According to DD-PBE0 on HSE06 geometries, Ca on Y's site next to Ge on Y's site in cubic Y2O3 [Ia-3] (charge +1, spin 1/2, on the Y site with 6 O at a mean 2.28 Å and the Y site with 6 O at a mean 2.28 Å, about C1 symmetry, nucleus: Y with 6 O at 2.24 to 2.36 Å, 4.95 Å from the atom with the most spin) (remark: the isotropic part lacks core polarization) has a ⁸⁹Y Fermi contact coupling a_iso of -0.94 MHz and an Y-89 axial HFCC b (A∥ = a_iso + 2b) of -0.53 MHz.